First-principles data

When Sc3CBi in Cmcm is calculated with r2SCAN, the absorption of a small sphere in water (400 to 700 nm) is 13 μm²/μm³ and the absorption of a small sphere in water (700 to 1350 nm) is 7.2 μm²/μm³.
We ran r2SCAN on La2Ni12Si7 in P-6 and found that its absorption of a small sphere in water (400 to 700 nm) is 20 μm²/μm³ and its absorption of a small sphere in water (700 to 1350 nm) is 6.0 μm²/μm³.
We ran r2SCAN on LaNi2Cu9 in I4_1/amd and found that its absorption of a small sphere in water (400 to 700 nm) is 17 μm²/μm³ and its absorption of a small sphere in water (700 to 1350 nm) is 4.8 μm²/μm³.
We ran r2SCAN on La2Mg3Ni2In in Cm and found that its absorption of a small sphere in water (400 to 700 nm) is 16 μm²/μm³ and its absorption of a small sphere in water (700 to 1350 nm) is 5.2 μm²/μm³.
When Sc3MgCo2 in P4/mmm is calculated with r2SCAN, the absorption of a small sphere in water (400 to 700 nm) is 16 μm²/μm³ and the absorption of a small sphere in water (700 to 1350 nm) is 6.7 μm²/μm³.
We ran r2SCAN on Lu8Te in P-62m and found that its absorption of a small sphere in water (400 to 700 nm) is 16 μm²/μm³ and its absorption of a small sphere in water (700 to 1350 nm) is 5.5 μm²/μm³.
When BaInSn4 in F-43m is calculated with r2SCAN, the absorption of a small sphere in water (400 to 700 nm) is 11 μm²/μm³ and the absorption of a small sphere in water (700 to 1350 nm) is 2.2 μm²/μm³.
When SrGaSn in P3m1 is calculated with r2SCAN, the absorption of a small sphere in water (400 to 700 nm) is 13 μm²/μm³ and the absorption of a small sphere in water (700 to 1350 nm) is 5.7 μm²/μm³.